Calculated properties

Calculations on MgTi4N5 (space group Immm) with HSE06 yield a density of states within about 0.2 eV of the Fermi energy of 0.239 states/eV per atom.

With PBEsol, we obtain for LaNiPd3In (space group R3m) a density of states within about 0.2 eV of the Fermi energy of 0.470 states/eV per atom, a polycrystalline shear modulus in the Voigt-Reuss-Hill approximation of 36.00 GPa, a Hill-averaged Young's modulus of 99.13 GPa, a C11 of 193.5 GPa, a C12 of 111.8 GPa and a C13 of 92.26 GPa.